Computed values

We ran rev-vdW-DF2 on a 2D sheet of Br₂Cu (space group C2/m) (2 layers) and found that its density of states N(E) averaged over approximately EF ± 0.2 eV is 0.701 states/eV per atom. When the (010) surface of ScRh6Ga5 (space group Cmmm) (6.4 Å film) is calculated with HSE, the density of states N(E) averaged over approximately EF ± 0.2 eV is 0.401 states/eV per atom. When Fe₂Pt₃ (space group Fdd2) is calculated with r²SCAN, the density of states N(E) averaged over approximately EF ± 0.2 eV is 0.634 states/eV per atom, the spin polarisation near the Fermi level is -49.41 % and the largest local magnetic moment (spin contribution) is 3.288 μB. When a 2D sheet of NbSe₄Sn (space group C2/m) (2 layers) is calculated with optB88-vdW, the density of states N(E) averaged over approximately EF ± 0.2 eV is 0.447 states/eV per atom. We ran GGA-PBEsol on the (101) surface of TaNb2Ge2 (space group P4/mbm) (9.4 Å film) and found that its density of states N(E) averaged over approximately EF ± 0.2 eV is 0.614 states/eV per atom. When a 2D sheet of TaTe₂ (space group R3m) (1 layer) is calculated with r2SCAN+D3(BJ), the density of states N(E) averaged over approximately EF ± 0.2 eV is 0.885 states/eV per atom. When SnZr₂ (space group P4/nmm) is calculated with GGA-PBEsol, the density of states N(E) averaged over approximately EF ± 0.2 eV is 0.730 states/eV per atom, the isotropic shear modulus μ (Hill approximation) is 33.45 GPa, the VRH Young's modulus is 91.08 GPa, the second-order elastic constant C11 is 122.8 GPa, the second-order elastic constant C12 is 110.9 GPa and the second-order elastic constant C13 is 79.08 GPa. We ran HSE on Cu₈P(100) (space group I4/mmm) (15.1 Å film) and found that its density of states N(E) averaged over approximately EF ± 0.2 eV is 0.245 states/eV per atom. We ran r²SCAN on the (101) surface of Mn2Co4Ga2C (space group I4/mmm) (12.6 Å film) and found that its density of states N(E) averaged over approximately EF ± 0.2 eV is 0.264 states/eV per atom, its spin polarisation near the Fermi level is 45.37 % and its largest local magnetic moment (spin contribution) is 3.469 μB. We ran LDA on Ta₅W(110) (space group P4/mmm) (6.9 Å film) and found that its density of states N(E) averaged over approximately EF ± 0.2 eV is 1.127 states/eV per atom. When the (010) surface of AgSnMnTe3 (space group P21/m) (8.1 Å film) is calculated with HISS, the density of states N(E) averaged over approximately EF ± 0.2 eV is 0.194 states/eV per atom, the spin polarisation near the Fermi level is 98.81 % and the largest local magnetic moment (spin contribution) is 4.392 μB. We ran GGA-PBEsol on Ge₂Mg₄PdPt(112̄0) (space group P6̄m2) (4.4 Å film) and found that its density of states N(E) averaged over approximately EF ± 0.2 eV is 0.464 states/eV per atom. We ran HISS+SOC on the (100) surface of Sc3Pt2Al (space group Immm) (3.5 Å film) and found that its density of states N(E) averaged over approximately EF ± 0.2 eV is 0.456 states/eV per atom. We ran GGA-PBEsol on the (001) surface of Ta6Mo5Co (space group Immm) (20.2 Å film) and found that its density of states N(E) averaged over approximately EF ± 0.2 eV is 0.740 states/eV per atom. We ran r2SCAN+rVV10 on CTiV(100) (space group I4̄m2) (6.2 Å film) and found that its density of states N(E) averaged over approximately EF ± 0.2 eV is 0.687 states/eV per atom. We ran r²SCAN on a slab model of the (010) surface of Fe₅Ni (about 15 Å thick ({110} on the underlying cubic axes), with Mn for the outermost Fe) (remark: doubtful: the result may owe much to the strain of another method's geometry) and found that its density of states N(E) averaged over approximately EF ± 0.2 eV is 0.761 states/eV per atom, its spin polarisation near the Fermi level is -60.58 % and its largest local magnetic moment (spin contribution) is 3.773 μB. When AsNb₂Ta(110) (space group I4̄) (14.5 Å film) is calculated with HSE, the density of states N(E) averaged over approximately EF ± 0.2 eV is 0.551 states/eV per atom. When the (010) surface of Y7Pt2Se2 (space group Imm2) (22.6 Å film) is calculated with HSE12, the density of states N(E) averaged over approximately EF ± 0.2 eV is 0.563 states/eV per atom. We ran GGA-PBEsol on PoSe₃(001) (space group Im3̄m) (14.7 Å film) and found that its density of states N(E) averaged over approximately EF ± 0.2 eV is 0.611 states/eV per atom. When FeCuO (space group P4/nmm) is calculated with HSE (remark: not the ground state), the density of states N(E) averaged over approximately EF ± 0.2 eV is 0.224 states/eV per atom, the spin polarisation near the Fermi level is -47.27 % and the largest local magnetic moment (spin contribution) is 3.745 μB. We ran r²SCAN on the (100) surface of HfFeP (space group Pnma) (6.2 Å film) and found that its density of states N(E) averaged over approximately EF ± 0.2 eV is 0.711 states/eV per atom. When LaSr₂Te₃ (space group P3̄m1) is calculated with vdW-DF, the density of states N(E) averaged over approximately EF ± 0.2 eV is 0.386 states/eV per atom. We ran v2-sregTM on In₂Rh (space group I4/mcm) and found that its density of states N(E) averaged over approximately EF ± 0.2 eV is 0.474 states/eV per atom. We ran HSE on Al₄Ni₂PtRu(110) (space group P4mm) (10.6 Å film) and found that its density of states N(E) averaged over approximately EF ± 0.2 eV is 0.271 states/eV per atom.